We ran r2SCAN on an O atom (bonded to 1 Ga and 3 Zn; 3.57 Å from the defect) at an O vacancy (charge +2; the missing O was bonded to 2 In and 2 Zn; nearest metals Zn at 2.3 Å, In at 2.5 Å, Zn at 3.1 Å, Ga at 3.3 Å and In at 3.3 Å) in amorphous InGaZnO4 of low density (5.24 g/cm³) (remark: not checked against measurements; a learned potential made the glass; without the cell's charged background, about 0.2 eV higher per unit of positive charge; with the core hole its sign may differ) and found that its initial-state O 1s binding-energy shift (relative to its element's mean in the defect-free film) is -0.10 eV and its initial-state O 1s binding-energy shift (relative to the same atom without the defect) is -0.11 eV.